Simulation summary

At the PBE+D3(BJ) level, VSnSe4 [P2/m] shows a lattice constant a of 5.707 Å, a lattice constant b of 3.531 Å and a lattice constant c of 6.668 Å. At the GGA-PBEsol level, CsCl-type CsBr [Pm-3m] shows a lattice constant a of 4.238 Å, a density of 4.644 g/cm³, a mean distance to the nearest neighbour of 3.670 Å and a mean distance from Br to its 8 nearest neighbours of 3.670 Å. When CsBr (Pm-3m) is measured, a = 4.29 Å (CsCl type) and the density is 4.44 g/cm³ (Tl-activated scintillator). According to GGA-PBEsol, a zinc-for-bismuth substitution (site 2 of 2) in MgBi2TiS6 [R3] (site fraction 1/6) has a lattice constant a of 6.589 Å, a lattice constant c of 17.04 Å, a mean distance from the doped site to its 6 nearest neighbours of 2.563 Å and a change in volume per atom of -3.451 %. According to GGA-PBEsol, a freestanding sheet of ordered GaTe0.5Se0.25S0.25 has a lattice constant a of 3.863 Å, a lattice constant b of 6.640 Å, a mean distance to the nearest neighbour of 2.456 Å, a height between the outermost atoms of 5.168 Å and a mean distance from Ga to its 4 nearest neighbours of 2.506 Å. According to r²SCAN, ordered Hf0.5Zr0.5GeO4 [I-4] has a lattice constant a of 4.863 Å and a lattice constant c of 10.53 Å. According to GGA-PBEsol, an arsenic-for-tellurium substitution (next to 2 Cd and 2 Zn) in Cd2ZnTe3 [Imm2] (doped with 16.7% arsenic) has a lattice constant a of 4.387 Å, a lattice constant b of 13.21 Å, a lattice constant c of 6.343 Å, a mean distance from the doped site to its 4 nearest neighbours of 2.501 Å and a change in volume per atom of -4.231 %. At the GGA-PBE level, HfZrN2 [P3m1] shows a lattice constant a of 3.226 Å and a lattice constant c of 15.86 Å. According to GGA-PBE, Si6C5Ge [Cm] has a lattice constant a of 10.85 Å, a lattice constant b of 3.191 Å, a lattice constant c of 9.545 Å and a β of the conventional cell of 115.9 °. At the GGA-PBEsol level, a gallium-for-silicon substitution in β-SiC (site fraction 1/27) shows a lattice constant a of 4.367 Å, a mean distance from the doped site to its 4 nearest neighbours of 1.991 Å and a change in volume per atom of 0.705 %. According to GGA-PBE, Ru2IrCuAl4 [Pmmm] has a lattice constant a of 3.043 Å, a lattice constant b of 4.205 Å and a lattice constant c of 8.434 Å. According to r²SCAN, Cd3Ag2Hg10Te15 [C2] (intermediate pair) has a lattice constant a of 6.563 Å, a lattice constant b of 32.89 Å, a lattice constant c of 10.16 Å and a shortest distance between the two Ag atoms of 6.535 Å. According to rev-vdW-DF2, a vanadium-for-tungsten substitution in ordered W0.5Mo0.5Se0.5Te1.5 [P3m1] (site fraction 1/4) has a lattice constant a of 3.480 Å, a lattice constant c of 13.76 Å, a mean distance from the doped site to its 6 nearest neighbours of 2.674 Å and a change in volume per atom of -0.223 %.